| formula | symmetry | system | theory | result |
|---|---|---|---|---|
| ScHfZr2 | Pnma | - | v2-sregTM | electronic density of states near the Fermi level (within about 0.4 eV) 1.011 states/eV per atom |
| Mg2NF | #141 | - | DFT (PBEsol) | ΔHf -1.88 eV atom⁻¹ |
| YAu4Zn3 (10-10) | #166 | slab thickness = 6.4 Å | N12 | calculated band gap Eg 0.00 eV |
| cadmium metastannate (100) | #62 | slab thickness = 11.2 Å | DFT (LDA) | electron affinity (EA) 5.84 eV |